Computed values

ThAl2 (P6/mmm) / r2SCAN / shear modulus G 64 GPa / Young's modulus (Y) 156 GPa
Y₂NaNS₂ (P3̄m1, No. 164) / r2SCAN / shear modulus G 45 GPa / Young's modulus (Y) 112 GPa
Ga₂Rh₂Sr (Fddd, No. 70) / r2SCAN / shear modulus G 34 GPa / Young's modulus (Y) 89 GPa
SC16 GaAs (Pa3̄, No. 205) / r2SCAN / shear modulus G 52 GPa / Young's modulus (Y) 124 GPa [expt.: GaAs (F-43m): shear modulus 46.6 GPa, Young's modulus 117 GPa]